Crystal	Symmetry	Method	Remark	Energy of mixing ΔE_mix (reference states: Mo3Pt and Ta3Pt, both in space group Pm-3n) [meV per atom]
rhombohedral Ta3Mo3Pt2	R32, no. 155	DFT (LDA)	doubtful	-50.08